| crystal | system | theory | remark | core-level Si 2p3/2 binding energy (from the vacuum level of the adsorbate-free surface, calibrated to one measured line) [eV] | core-level Si 2p3/2 binding-energy shift (relative to the substrate's own line) [eV] |
|---|---|---|---|---|---|
| clean Si(100)-p(2×2) with buckled dimers | surface Si atom (bonded to 3 Si, and to O of the adsorbate; 0.4 Å below the adsorbate-free surface's top heavy atom) beside intact adsorbed HCHO, coverage 0.85 per nm² | PBEsol ΔSCF on r2SCAN+rVV10 geometries | - | 104.91 | 0.57 |
| α-cristobalite SiO$_2$(101) surface with 4.9 single silanol groups per nm² | Si atom (in C3H9O3Si; bonded to O and 2 C, and to O of the surface) of the adsorbed product of the step O-SiMe3* + O3 → O-SiMe2(OOOMe)* (earlier: SiMe3(NMe2) binds at O-H and loses NMe2 as HNMe2), coverage 0.61 per nm² | HSE06 ΔSCF on r2SCAN+rVV10 geometries | its lab check passed, but had no case like this; the product may have lower forms | 107.56 | -1.13 |